Simulation summary

compound  system  functional  remark  result
glassy InGaZnO4  O atom (bonded to 2 Ga and 1 Zn; 2.48 Å from the defect) at an O vacancy (charge +2; the missing O was bonded to 2 Ga and 1 Zn; nearest metals Ga at 1.6 Å, Zn at 1.9 Å, Zn at 2.5 Å, Ga at 2.8 Å and Zn at 3.1 Å)  r2SCAN meta-GGA  not checked against measurements; a learned potential made the glass; includes a lasting rearrangement of the glass; without the cell's charged background, about 0.2 eV higher per unit of positive charge; with the core hole its sign may differ  O 1s BE shift (initial state only) vs. mean O BE of the defect-free film 0.29 eV; initial-state ΔBE(O 1s) vs. the same atom without the defect 0.22 eV
amorphous SiO2 surface bearing 1.4 free OH groups per square nanometer  etch step (*O)2SiF2 + HCl(g) → (*O)SiClF2 + *OH (HCl breaking the Si-O back bond; once the site has reacted with 1 HF), central Si with r(Si–F) = 1.58, 1.58 Å and r(Si–O) = 1.59, 1.60 Å before reaction, scissile bond 1.60 Å, A_cell = 1.45 nm²  RPBE//r2SCAN+rVV10  not checked against measurements; one patch of a glass that a learned potential made; one site of one small amorphous model; the surface is metastable, as it has a lower form  E_ads of the reactant (negative if bound) 0.14 eV; ΔE_rxn from isolated reactants to product 0.55 eV; reaction energy from separated reactants to product at the most favorable site found -0.11 eV